| Compound | Space group | Case | Theory | Formation energy with Fermi level in mid gap [eV] |
|---|---|---|---|---|
| Ag₂BeSiS₄ | #82 | lithium-for-beryllium substitution, in the growth regime where the defect forms most readily | r2SCAN with HSE06 band edges | -0.30 |